Calculated properties

RPBE run on Cu self-diffusion along the coincidence interface of Cu(111) with N-terminated TiN(111), 4:3 heterointerface supercell, azimuthal angle 30°, misfit strain of -2.4% and -2.4% accommodated in TiN (remark: the same calculation in r2SCAN missed its lab check; an idealized interface; may depend on the cell's width) finished: Evf of Cu = 0.18 eV, self-interstitial formation energy in Cu = 1.92 eV
PBEsol run on Cu self-diffusion along the Σ19 (331)[1-10] symmetric tilt grain boundary in fcc Cu (remark: the same calculation in r2SCAN missed its lab check) finished: Evf of Cu = 0.90 eV, self-interstitial formation energy in Cu = 0.81 eV
r2SCAN+rVV10 run on Cu self-diffusion along the coherent interface of Cu(111) with two sheets of h-BN, matched at 1:1 surface cells, rotated by 0°, BN strained by 0.7% and 0.7% (remark: the same calculation in r2SCAN missed its lab check; an idealized interface) finished: Evf of Cu = 0.97 eV, self-interstitial formation energy in Cu = 1.28 eV
RPBE run on Cu self-diffusion along the coincidence interface of Cu(111) with Al-terminated wurtzite AlN(0001), 13:9 heterointerface supercell, azimuthal angle 13.9°, misfit strain of -2.2% and -2.2% accommodated in AlN (remark: the same calculation in r2SCAN missed its lab check; an idealized interface) finished: Evf of Cu = 0.95 eV, self-interstitial formation energy in Cu = 1.89 eV